Computed values

* MgCd3Zn2O6 in P3m1: SevenNet-0 (machine-learned potential) ΔEf -1.4 eV atom⁻¹
* Sn3Ge9Si4 in P3m1: r2SCAN (remark: doubtful: it includes the strain energy of another functional's geometry) ΔEf 0.1 eV atom⁻¹
* Hf3ZrS4Se4 in P3m1: PET-MAD-S 1.6 (machine-learned potential) (remark: doubtful: it includes the strain energy of another functional's geometry) ΔEf -1.7 eV atom⁻¹
* TiNbN2 in Pmm2: r2SCAN ΔEf -1.5 eV atom⁻¹